Simulation summary

Calculations on Ge1 Hf1 O8 Ti2 in Cmmm (on the lattice of HfSn2GeO8) with HSE yield a computed E<sub>g</sub>^dir of 3.230 eV.
With r2SCAN0, we obtain for Cd2 S1 Te3 Zn2 in C2 a computed E<sub>g</sub>^dir of 2.620 eV.
Calculations on CdS in P42/mnm (-3.6% uniaxial strain along [110], other dimensions held) with r2SCAN+D4 yield a computed E<sub>g</sub>^dir of 1.739 eV. Experimentally, unstrained CdS (P63mc) has a band gap of 2.42 eV (bulk).
With PBEsol+D3(BJ), we obtain for cesium hexafluoroaurate in R-3m (-0.5% biaxial strain in the (0001) plane) a computed E<sub>g</sub>^dir of 2.088 eV.